- trigonal ordered Cd₀.₅Mg₀.₅S (space group No. 156): PBEsol theoretical density 3.541 g/cm3, mean nearest-neighbour (NN) spacing 2.465 angstrom, cell length a 4.070 angstrom, lattice parameter c 6.566 angstrom, avg. NN distance at the Mg site (4 neighbors) 2.454 angstrom
- chalcopyrite copper aluminum ditelluride: PBEsol theoretical density 5.334 g/cm3, mean nearest-neighbour (NN) spacing 2.574 angstrom, cell length a 6.001 angstrom, lattice parameter c 11.95 angstrom, average nearest-neighbor distance around Al (CN = 4) 2.639 angstrom; vs lab value: density 5.47 g/cm³ (chalcopyrite, 298 K), a = 5.976, c = 11.8 Å (chalcopyrite, 298 K)
- cubic Ti (titanium) (space group No. 225): PBEsol theoretical density 4.762 g/cm3, mean nearest-neighbour (NN) spacing 2.869 angstrom, cell length a 4.057 angstrom, average nearest-neighbor distance around Ti (CN = 12) 2.869 angstrom; vs lab value: Ti (fcc, Fm-3m): a = 4.02 Å (film, nanostructure, nanocrystalline, initial growth stage, ion-beam sputtered); Ti (α (hcp), P63/mmc): density 4.54 g/cm³ (293 K)
- cubic Ir₃Rh (space group No. 221): PBEsol theoretical density 20.26 g/cm3, mean nearest-neighbour (NN) spacing 2.700 angstrom, cell length a 3.819 angstrom, average nearest-neighbor distance around Ir (CN = 12) 2.700 angstrom, average nearest-neighbor distance around Rh (CN = 12) 2.700 angstrom